compound  symmetry  system  theory  result
orthorhombic YBiSn2O7  Imma  -  r2SCAN  r2SCAN high-frequency relative permittivity 4.68
orthorhombic K2AgP  Cmcm  temperature: 300, mass of: K, mass: 23.0  Boltzmann equation in r2SCAN, with K's mass set to 23  relative coherence contribution to the lattice thermal conductivity at 300 K (BTE, r2SCAN, one element's mass changed) 8.79 %; 4-phonon to total scattering rate ratio τ_4ph⁻¹/τ_tot⁻¹ for heat-carrying modes with one element's mass rescaled (phonon BTE, r2SCAN, 300 K) 11.8 %; mean free path Λ50 at which the normalized cumulative κ_lat reaches 0.5 (r²SCAN BTE, one element's mass modified, T = 300 K) 10.5 nm; κph,a (300 K, r2SCAN BTE, modified mass for one atomic species) 1.89 W/m-K; b-direction κph at 300 K from the Peierls–Boltzmann equation at the r²SCAN level, with one element assigned a different atomic mass 1.54 W/m-K; κL along c at 300 K (r2SCAN BTE, mass of one atomic species changed) 2.19 W/m-K
Ag2InGaTe4  I-4  -  HSE06  HSE06 Fermi surface complexity factor for electrons 0.9; me* (HSE06, lightest direction) 0.09 m_0; me* (HSE06, heaviest direction) 0.09 m_0; smallest HSE06 direct gap between the first and second conduction bands near the band edge 1.54 eV; assured electron complexity factor (HSE06) 0.9; assured electron density-of-states effective mass (HSE06) 0.09 m_0
BaNb4O6  P4/mmm  -  r2SCAN  degree of current spin polarization (negative when minority-spin dominated) 0.00 %; ωp,min over all directions 2.89 eV; maximum plasma frequency over all directions 3.37 eV; ρλ figure of merit 24.6 10⁻¹⁶ Ω m²; ρ0λ along the optimal transport axis 23.8 10⁻¹⁶ Ω m²; resistivity–mean free path product along the least favorable axis 26.3 10⁻¹⁶ Ω m²
Al2C  P63/mmc  -  r2SCAN  E_form -0.1 eV/atom
theta-aluminum oxide  -  -  DD-RSH-CAM  calculated DD-RSH-CAM direct–fundamental gap difference Eg,dir − Eg 0.32 eV
monoclinic indium tantalate  -  -  r2SCAN+rVV10  shear modulus of elasticity 77 GPa; Young's modulus (Y) 203 GPa
monoclinic Gd2Cu2As3O  P21/m  (1 0 -3)-oriented surface  r2SCAN  work function φ 3.8 eV
GaAlSb2  P-4m2  temperature: 300  r2SCAN+rVV10  lattice thermal conductivity along the c axis at 300 K (BTE, r2SCAN) 38.98 W/m-K
orthorhombic UMoO5  Pcca  -  r2SCAN+U  calculated minimum direct energy gap 1.26 eV
orthorhombic Y4C2F  Imma  -  HSE06  mass per unit volume 4.99 g/cm³; signed distance to the hull of all other phases (positive above) 49 meV/atom
BaMg5As4  P-3m1  -  r2SCAN  K0 54 GPa